compound  case  functional  remark  log10(net TOF / s⁻¹) at 150 °C, without competing reactions  log10(net TOF / s⁻¹) at 250 °C, without competing reactions  log10(net TOF / s⁻¹) at 350 °C, without competing reactions
amorphous SiO2 surface with an OH density of 4.1 nm⁻²  reaction [C2F3O2]* + HfCl4 → Cl* + [C2F3O2]HfCl3 at a full inhibitor layer of CF3COOH (bound by CF3COOH + OH* → C2O2F3* + H2O; 3.4 per nm²), less one molecule per cell,, 10 Pa gas pressure, 1.45 nm² cell  transition-state theory on rev-vdW-DF2//r2SCAN+rVV10  not checked against measurements; one patch of a glass that a learned potential made; the slab has a lower form; with estimated vibrations  -7.2  -6.0  -5.2